{"compound": "BeMg₃Se₂Te₂", "space_group": "No. 25", "method": "DFT-PBEsol", "E_f [eV atom⁻¹]": -0.84}
{"compound": "Si₇C", "space_group": "No. 25", "method": "DFT-r2SCAN", "volume per atom [Å^3/atom]": 17.3}
{"compound": "Si2SeS2", "space_group": "Cc", "method": "DFT-HSE06", "computed smallest direct gap [eV]": 2.904}
{"compound": "LiLa₂CuO₂S₂", "space_group": "No. 115", "system": "+0.8% biaxial strain in the (100) plane", "method": "PBEsol+D3", "volume per atom [Å^3/atom]": 16.3}
{"compound": "Nb₃Pd", "space_group": "No. 65", "method": "BEEF-vdW", "volume per atom [Å^3/atom]": 17.4}
{"compound": "ordered In₀.₅Al₀.₅P₀.₇₅As₀.₂₅", "space_group": "No. 115", "system": "+3% uniaxial strain along [110]", "method": "PBEsol+D3(BJ)", "lowest optical phonon frequency at Γ (imaginary shown as negative) [cm^-1]": 45.36}
{"compound": "Mn₂AlGe", "space_group": "No. 107", "system": "+2% uniaxial strain along [110], other dimensions held", "method": "HSEsol", "remark": "doubtful: the average over energy may be far from the value at the Fermi level itself, and can even change the other way", "electronic DOS in a window of about ±0.2 eV centered on the Fermi energy [states/eV per atom]": 0.242}
{"compound": "NbVB₈", "space_group": "No. 12", "system": "at 3 GPa", "method": "DFT-r2SCAN", "longest V bond length in the first coordination shell [Å]": 2.312, "relative volume change [%]": -1.183}
{"compound": "B₃N₂P", "space_group": "No. 21", "method": "DFT-HSE06", "computed Eg [eV]": 2.40}
{"compound": "O3-NaCoO2", "space_group": "R-3m", "system": "-2% biaxial strain in the (0001) plane", "method": "DFT-r2SCAN", "computed smallest direct gap [eV]": 1.868}
{"compound": "LiCuAl₂Se₄", "space_group": "No. 121", "method": "DFT-PBEsol", "remark": "doubtful", "hole effective mass (harmonic mean over directions) [m0]": 0.575}
{"compound": "BaSr3SbBr5", "space_group": "Imm2", "system": "-0.8% biaxial strain in the (010) plane", "method": "DFT-r2SCAN", "cell length a [Å]": 4.745, "lattice parameter b [Å]": 8.721, "length of lattice vector c [Å]": 18.04, "ρ [g/cm³]": 4.101, "average distance from each atom to its closest neighbor [Å]": 3.142, "shortest Sb–neighbor distance in the first coordination shell [Å]": 3.223}